DFT results

| Crystal | System | Theory | Remark | Result |
|---|---|---|---|---|
| fluorinated monoclinic HfO₂(-111) at a coverage of 18.3 F nm⁻² | one impact of a neutral 5 eV O atom, straight down the normal, aimed 1.14 Å off the F atom sitting 1.0 Å above the top and 1.30 Å off the Hf atom sitting 0.5 Å below the top, slab at 0 K, at the point of strongest force on the projectile | r2SCAN molecular dynamics | the total energy wasn't well conserved; one trajectory, not a mean | Ek(projectile) 0.07 eV |
| initially bare TiN(100), after 5.6 exchanges per nm² of N for O | one impact of a neutral 25 eV Ar atom, normal impact, 0.1 Å off the highest Ti site, straight-line path 0.10 Å from an Ti 0.2 Å beneath the top and 1.94 Å from an N at the top, slab temperature 0 K, depth zero at the host's top atom, positive beneath and negative above it | r2SCAN molecular dynamics | one trajectory, not a mean | projectile's kinetic energy 44.9 fs into the simulation 2.12 eV; projectile's kinetic energy 63.5 fs into the simulation 2.91 eV; projectile's kinetic energy 81.6 fs into the simulation 3.08 eV; projectile's kinetic energy 98.6 fs into the simulation 3.10 eV; projectile's kinetic energy 114.1 fs into the simulation 3.08 eV; projectile's kinetic energy 130.9 fs into the simulation 3.06 eV |
| rearranged form of bare β-Si3N4(0001) | one impact of a neutral 25 eV O atom, incident along the normal, aimed at a point 0.1 Å from the highest Si atom, on a line that passes 0.10 Å from Si 0.6 Å below the top and 1.66 Å from N at the top, slab at 0 K, depths below the host's highest atom, negative above it | r2SCAN molecular dynamics | one trajectory, not a mean | projectile's kinetic energy 28.7 fs into the simulation 3.44 eV; projectile's kinetic energy 39.3 fs into the simulation 3.30 eV; projectile's kinetic energy 49.4 fs into the simulation 3.14 eV |
| pristine Si₀.₅Ge₀.₅(100) in the p(2×2) asymmetric-dimer configuration | one impact of a neutral 35 eV Ar atom, θi = 0°, aim point 0.1 Å off the centre of the largest gap between the top atoms, impact parameters 0.51 Å to Ge (2.9 Å below the top) and 1.52 Å to Ge (4.3 Å below the top), T = 0 K, depth zero at the host's topmost atom and positive inward | r2SCAN molecular dynamics | one trajectory, not a mean | projectile's kinetic energy 1 fs into the simulation 35.03 eV; projectile's kinetic energy 6 fs into the simulation 34.99 eV; projectile's kinetic energy 11 fs into the simulation 34.71 eV; projectile's kinetic energy 16 fs into the simulation 33.63 eV; projectile's kinetic energy 21.2 fs into the simulation 30.41 eV; projectile's kinetic energy 26.8 fs into the simulation 23.24 eV |
| (110) face of tungsten, initially clean, with 14.2 F per nm² added | one impact of a neutral 25 eV Ar atom, normally incident, aim offset 0.1 Å from the highest W atom, line passing F (1.6 Å above the top) at 1.27 Å and F (1.6 Å above the top) at 1.48 Å, slab 0 K, depth origin at the host's highest atom, increasing downward, negative above | r2SCAN molecular dynamics | one trajectory, not a mean | projectile's kinetic energy 55 fs into the simulation 2.54 eV; projectile's kinetic energy 74 fs into the simulation 2.46 eV; projectile's kinetic energy 92.6 fs into the simulation 2.40 eV; projectile's kinetic energy 113.1 fs into the simulation 2.42 eV |
| Mo(110)(2×1)-O at half-monolayer coverage, threefold-hollow sites | one impact of a neutral 25 eV Xe atom, incident along the normal, on a line that passes 0.97 Å from Mo 0.1 Å below the top and 1.70 Å from Mo at the top, slab at 0 K, depths below the host's highest atom, negative above it | r2SCAN molecular dynamics | one trajectory, not a mean | projectile's kinetic energy 61.2 fs into the simulation 3.72 eV; projectile's kinetic energy 103.1 fs into the simulation 0.25 eV; projectile's kinetic energy 187.1 fs into the simulation 1.20 eV; projectile's kinetic energy 268.1 fs into the simulation 1.91 eV; projectile's kinetic energy 340.1 fs into the simulation 2.10 eV; projectile's kinetic energy 412.1 fs into the simulation 1.90 eV |
| Si(100)-(2×1) with F-saturated dimers (1 F on each dimer Si) | one impact of a neutral 75 eV Ar atom, normal incidence, b = 1.31 Å and 0.63 Å to Si atoms at 2.5 Å and 3.9 Å below the top respectively, Ts = 0 K, depth counted from the highest atom of the host, positive below | r2SCAN molecular dynamics | one trajectory, not a mean | projectile's kinetic energy 0.7 fs into the simulation 75.02 eV; projectile's kinetic energy 4.1 fs into the simulation 74.94 eV; projectile's kinetic energy 7.5 fs into the simulation 74.53 eV; projectile's kinetic energy 11 fs into the simulation 73.68 eV; projectile's kinetic energy 14.4 fs into the simulation 73.23 eV; projectile's kinetic energy 17.9 fs into the simulation 73.37 eV |
| tetragonal α-cristobalite SiO₂(101) with single silanols (4.9 per square nanometre) and 2.5 added HCl per square nanometre | one impact of a neutral 50 eV Ar atom, incident along the normal, on a line that passes 1.64 Å from O 0.3 Å below the top and 1.97 Å from H at the top, slab at 0 K, depths below the host's highest atom, negative above it | r2SCAN molecular dynamics | one trajectory, not a mean | projectile's kinetic energy 437.8 fs into the simulation 0.46 eV |